Calculated properties

According to transition-state theory on r2SCAN+rVV10 (no better than guessing on published processes), the initial uptake of tetrakis(dimethylamido)hafnium after the inhibitor iodoethane (100 Pa; a full layer wherever it stays) on pristine W(110) compared with an amorphous Si₃N₄ surface carrying 4.3 NH₂ and 4.3 NH groups per nm² (precursor at 10 Pa) (remark: this method missed its lab check on sticking probabilities; first steps on ideal surfaces, not a film's selectivity; one patch of a glass that a learned potential made; the limits are for a further step that takes 1 s or no time; the slab has a lower form; this approach missed its lab check on selectivity; uptake on W(110) may be too high) has a lower limit of the common logarithm of the W(110)-to-Si₃N₄ uptake-rate ratio at 150 °C of -14.7, a lower limit of the common logarithm of the W(110)-to-Si₃N₄ uptake-rate ratio at 250 °C of -12.3, a lower limit of the common logarithm of the W(110)-to-Si₃N₄ uptake-rate ratio at 350 °C of -10.4, an upper limit of log10 of the uptake rate on W(110) over that on Si₃N₄ at 150 °C of -10.6, an upper limit of log10 of the uptake rate on W(110) over that on Si₃N₄ at 250 °C of -9.0 and an upper limit of log10 of the uptake rate on W(110) over that on Si₃N₄ at 350 °C of -7.7.